First-principles data

| Crystal | System | Method | Remark | Result |
|---|---|---|---|---|
| amorphous In-Ga-Zn oxide (In:Ga:Zn = 1:1:2) | Zn atom (bonded to 4 O; 3.31 Å from the defect) at an O vacancy holding one H (charge -1; as H on metal; the missing O was bonded to 1 In, 1 Ga and 2 Zn; nearest metals In at 1.7 Å, In at 2.1 Å, Zn at 2.2 Å, Ga at 2.7 Å and Zn at 3.2 Å) | LAK on r2SCAN geometries | such values missed their lab check; a learned potential made the glass; metals trap two of the electrons, and in HSE06 such forms are almost never as stable as charge +1; includes a lasting rearrangement of the glass | ⁶⁷Zn quadrupolar coupling constant C_Q 18.0 MHz |
| amorphous InGaZnO4 | Zn atom (neighbours O at 2.02, 2.04, 2.06, 2.18 and 2.19 Å; nearest metal In at 3.01 Å; 2.25 Å from the defect) at interstitial H (charge +1; as a hydroxyl; nearest metals Zn at 2.2 Å, In at 2.6 Å, Ga at 2.7 Å, In at 2.8 Å and Ga at 2.9 Å) | r²SCAN | such values missed their lab check; a learned potential made the glass | ⁶⁷Zn quadrupolar coupling constant C_Q -14.7 MHz; ηQ 0.67 |
| amorphous oxide with a metal composition of In:Ga:Zn = 1:3:2 | Zn atom (bonded to 5 O; 3.38 Å from the defect) at interstitial H (charge -1; as H on metal; nearest metals Ga at 1.6 Å, Zn at 2.0 Å, Ga at 2.6 Å, Ga at 2.9 Å and Ga at 3.0 Å) | LAK on r2SCAN geometries | such values missed their lab check; a learned potential made the glass; usually not the lowest form at this charge | ⁶⁷Zn quadrupolar coupling constant C_Q 28.6 MHz |
| amorphous GaZnO_x (Ga/Zn = 1/2) | Zn atom (bonded to 4 O at 1.91 to 2.06 Å), defect-free, quenched sample 1 | HSE06 on r2SCAN geometries | such values missed their lab check; a learned potential made the glass | ⁶⁷Zn quadrupolar coupling constant C_Q 23.4 MHz |
| amorphous oxide with a metal composition of In:Ga:Zn = 2:1:1 | Zn atom (bonded to 4 O; 2.56 Å from the defect) at interstitial H (charge -1; as a hydroxyl; nearest metals Zn at 2.5 Å, Zn at 2.6 Å, In at 2.6 Å, In at 2.8 Å and Ga at 2.8 Å) | LAK on r2SCAN geometries | such values missed their lab check; a learned potential made the glass; metals trap two of the electrons, and in HSE06 such forms are almost never as stable as charge +1; includes a lasting rearrangement of the glass; the sign means little, as η is near 1 | ⁶⁷Zn quadrupolar coupling constant C_Q -9.7 MHz |
| amorphous GaZnO_x (Ga/Zn = 1/1) | Zn atom (bonded to 4 O; 3.48 Å from the defect) at interstitial H (charge -1; as H on metal; nearest metals Ga at 1.6 Å, Zn at 2.4 Å, Ga at 3.0 Å, Ga at 3.2 Å and Zn at 3.3 Å) | HSE06 on r2SCAN geometries | such values missed their lab check; a learned potential made the glass; usually not the lowest form at this charge | ⁶⁷Zn quadrupolar coupling constant C_Q -15.0 MHz |
| amorphous oxide with a metal composition of In:Ga:Zn = 4:1:1 | Zn atom (bonded to 5 O; to 6 O without the defect; 3.80 Å from the defect) at an O vacancy (charge 0; the missing O was bonded to 4 In; nearest metals In at 1.7 Å, In at 1.9 Å, In at 2.4 Å, In at 2.7 Å and In at 3.5 Å) | r²SCAN | such values missed their lab check; a learned potential made the glass | ⁶⁷Zn quadrupolar coupling constant C_Q 14.1 MHz; ηQ 0.48 |
| amorphous InZnO_x (In/Zn = 1/3) | Zn atom (bonded to 4 O; 3.62 Å from the defect) at interstitial H (charge +1; as a hydroxyl; nearest metals Zn at 2.5 Å, Zn at 2.5 Å, Zn at 2.6 Å, Zn at 2.6 Å and Zn at 2.6 Å) | HSE06 on r2SCAN geometries | such values missed their lab check; a learned potential made the glass; includes a lasting rearrangement of the glass | ⁶⁷Zn quadrupolar coupling constant C_Q -11.5 MHz |
| amorphous In-Zn oxide (In:Zn = 1:5) | Zn atom (bonded to 5 O; 3.96 Å from the defect) at interstitial H (charge -1; as H on metal; nearest metals Zn at 1.7 Å, Zn at 1.7 Å, In at 2.7 Å, In at 3.0 Å and Zn at 3.0 Å) | LAK on r2SCAN geometries | such values missed their lab check; a learned potential made the glass; usually not the lowest form at this charge; the sign means little, as η is near 1 | ⁶⁷Zn quadrupolar coupling constant C_Q 20.6 MHz |
| amorphous In-Ga-Zn oxide (In:Ga:Zn = 3:1:1) | Zn atom (neighbours O at 1.93, 2.08, 2.12 and 2.12 Å; H at 1.78 Å; nearest metal In at 3.08 Å; 1.78 Å from the defect) at an O vacancy holding two H (charge 0; as two H on metals; the missing O was bonded to 2 In and 2 Zn; nearest metals Zn at 1.9 Å, In at 2.2 Å, Zn at 2.5 Å, In at 2.5 Å and Zn at 3.0 Å) | HSE06 on r2SCAN geometries | such values missed their lab check; a learned potential made the glass; the sign means little, as η is near 1 | ⁶⁷Zn quadrupolar coupling constant C_Q -21.6 MHz; ηQ 0.99 |
| amorphous oxide with a metal composition of In:Ga:Zn = 1:1:4 | Zn atom (bonded to 4 O; 3.88 Å from the defect) at an O vacancy holding one H (charge +1; as H on metal; the missing O was bonded to 1 In and 3 Zn; nearest metals Zn at 1.9 Å, Zn at 1.9 Å, Zn at 1.9 Å, In at 2.4 Å and Zn at 3.4 Å) | r²SCAN | such values missed their lab check; a learned potential made the glass | ⁶⁷Zn quadrupolar coupling constant C_Q 18.4 MHz; ηQ 0.55 |
| amorphous In-Ga-Zn oxide (In:Ga:Zn = 2:1:3) | Zn atom (bonded to 4 O; 3.91 Å from the defect) at an O vacancy (charge 0; the missing O was bonded to 1 In, 2 Ga and 1 Zn; nearest metals Ga at 1.5 Å, In at 1.9 Å, Zn at 2.0 Å, Ga at 2.4 Å and In at 3.2 Å) | r²SCAN | such values missed their lab check; a learned potential made the glass | ⁶⁷Zn quadrupolar coupling constant C_Q -29.5 MHz; ηQ 0.83 |
| amorphous oxide with a metal composition of In:Ga:Zn = 5:1:3 | Zn atom (bonded to 4 O; 3.46 Å from the defect) at interstitial H (charge -1; as a hydroxyl; nearest metals Zn at 2.4 Å, In at 2.5 Å, In at 2.6 Å, In at 2.9 Å and In at 3.1 Å) | LAK on r2SCAN geometries | such values missed their lab check; a learned potential made the glass; it may ionize in a larger cell; metals trap two of the electrons, and in HSE06 such forms are almost never as stable as charge +1; includes a lasting rearrangement of the glass | ⁶⁷Zn quadrupolar coupling constant C_Q -15.8 MHz |
| amorphous InZnO_x (In/Zn = 2/1) | Zn atom (bonded to 4 O; 2.33 Å from the defect) at interstitial H (charge -1; as a hydroxyl; nearest metals In at 2.3 Å, Zn at 2.3 Å, In at 2.4 Å, In at 2.5 Å and In at 2.9 Å) | r²SCAN | such values missed their lab check; a learned potential made the glass; it may ionize in a larger cell; metals trap two of the electrons, and in HSE06 such forms are almost never as stable as charge +1; includes a lasting rearrangement of the glass | ⁶⁷Zn quadrupolar coupling constant C_Q 17.7 MHz; ηQ 0.45 |
| amorphous In-Ga-Zn oxide (In:Ga:Zn = 1:2:1) | Zn atom (bonded to 5 O at 1.90 to 2.30 Å), defect-free, quenched sample 2 | LAK on r2SCAN geometries | such values missed their lab check; a learned potential made the glass | ⁶⁷Zn quadrupolar coupling constant C_Q -28.0 MHz |
| amorphous oxide with a metal composition of In:Ga:Zn = 5:1:6 | Zn atom (bonded to 4 O at 1.97 to 2.04 Å), defect-free, quenched sample 1 | r2SCAN with semicore states | such values missed their lab check; a learned potential made the glass | ⁶⁷Zn quadrupolar coupling constant C_Q 11.5 MHz |
| amorphous oxide with a metal composition of In:Ga:Zn = 1:3:6 | Zn atom (bonded to 4 O at 1.94 to 2.02 Å) (the lower in coupling of 2 such), defect-free, quenched sample 3 | r2SCAN with semicore states | such values missed their lab check; a learned potential made the glass | ⁶⁷Zn quadrupolar coupling constant C_Q -18.5 MHz |
| amorphous oxide with a metal composition of In:Ga:Zn = 2:1:2 | Zn atom (bonded to 3 O; 2.88 Å from the defect) at an O vacancy (charge 0; the missing O was bonded to 1 In, 1 Ga and 1 Zn; nearest metals Zn at 1.7 Å, In at 1.8 Å, Ga at 2.4 Å, Zn at 2.9 Å and In at 3.2 Å) | r²SCAN | such values missed their lab check; a learned potential made the glass | ⁶⁷Zn quadrupolar coupling constant C_Q 49.4 MHz; ηQ 0.12 |
| amorphous InZnO_x (In/Zn = 1/1) | Zn atom (bonded to 3 O; to 4 O without the defect; 1.66 Å from the defect) at an O vacancy (charge 0; the missing O was bonded to 2 In and 1 Zn; nearest metals Zn at 1.7 Å, In at 1.7 Å, In at 2.1 Å, In at 3.2 Å and In at 3.4 Å) | r²SCAN | such values missed their lab check; a learned potential made the glass | ⁶⁷Zn quadrupolar coupling constant C_Q -19.2 MHz; ηQ 0.65 |
| amorphous Ga-Zn oxide (Ga:Zn = 1:5) | Zn atom (bonded to 5 O; 3.84 Å from the defect) at interstitial H (charge -1; as H on metal; nearest metals Zn at 1.6 Å, Zn at 1.8 Å, Zn at 1.9 Å, Zn at 3.3 Å and Zn at 3.4 Å) | r²SCAN | such values missed their lab check; a learned potential made the glass; usually not the lowest form at this charge | ⁶⁷Zn quadrupolar coupling constant C_Q -16.3 MHz; ηQ 0.81 |
| amorphous InZnO_x (In/Zn = 1/2) | Zn atom (bonded to 3 O at 1.94 to 1.95 Å), defect-free, quenched sample 2 | HSE06 on r2SCAN geometries | such values missed their lab check; a learned potential made the glass | ⁶⁷Zn quadrupolar coupling constant C_Q 48.4 MHz |
| amorphous oxide with a metal composition of In:Ga:Zn = 4:2:3 | Zn atom (bonded to 4 O at 1.87 to 2.35 Å), defect-free, quenched sample 6 | HSE06 on r2SCAN geometries | such values missed their lab check; a learned potential made the glass; the sign means little, as η is near 1 | ⁶⁷Zn quadrupolar coupling constant C_Q -35.3 MHz |
| amorphous oxide with a metal composition of In:Ga:Zn = 3:1:2 | Zn atom (bonded to 4 O at 1.93 to 2.03 Å), defect-free, quenched sample 2 | LAK on r2SCAN geometries | such values missed their lab check; a learned potential made the glass | ⁶⁷Zn quadrupolar coupling constant C_Q -14.3 MHz |
| amorphous oxide with a metal composition of In:Ga:Zn = 2:2:1 | Zn atom (bonded to 4 O; 3.90 Å from the defect) at interstitial H (charge -1; as H on metal; nearest metals Zn at 1.7 Å, Ga at 1.7 Å, Ga at 3.1 Å, Ga at 3.4 Å and Zn at 3.5 Å) | HSE06 on r2SCAN geometries | such values missed their lab check; a learned potential made the glass; usually not the lowest form at this charge | ⁶⁷Zn quadrupolar coupling constant C_Q -42.7 MHz |